| Compound | Symmetry | System | Theory | Remark | E_vac − EF [eV] |
|---|---|---|---|---|---|
| Mg2LaAs2 | P-3m1 | (10-11) surface, 10.0 Å film | r2SCAN+SOC | - | 4.40 |
| GeSbTe3 | - | Pb_{Sb} center in a sheet, 1 in 8 | HSE12 | - | 5.20 |
| CrRu3 | P-6m2 | (11-20) facet, 6.7 Å film | HSE06 | - | 4.42 |
| VSn2 | I4/mcm | (100) facet, 10.0 Å film | r2SCAN | - | 4.57 |
| Zr5Ag | P4/mmm | (101) facet, 9.2 Å film | PBEsol | - | 3.52 |
| V2Ni3 | Cmcm | (001) facet, 4.1 Å film | PBEsol | - | 4.80 |
| Y2Pd2In | - | (100) film, about 8 Å thick | vdW-DF2 | - | 3.64 |
| Ba2RuO2Se2 | C2/m | (010) surface, 10.0 Å film | PBEsol | - | 2.79 |
| LaNiIn | P-62m | (10-10) facet, 6.4 Å film | PBEsol | - | 2.71 |
| MgTaGe | - | film with its surfaces parallel to the (001) planes, about 14 Å thick (on the ordered crystal's own axes), with Al for the outermost Mg | HISS | doubtful | 4.37 |
| Hf2Zn | I4/mmm | (100) facet, 6.4 Å film | r2SCAN | - | 3.95 |
| V3Fe2 | P4/mmm | (101) facet, 11.2 Å film | PBEsol | doubtful | 4.39 |
| CaRhZn | Pnma | (010) facet, 13.1 Å film | vdW-DF3-opt1 | - | 3.67 |
| NpAsS | P4/nmm | (100) surface, 3.8 Å film | PBEsol | - | 4.39 |
| Sr2Sb | I4/mmm | (100) facet, 9.9 Å film | WC | - | 1.30 |
| ordered Ge2.5Si1.5C | Imm2 | (010) facet, 3.6 Å film | HSE06 | - | 4.32 |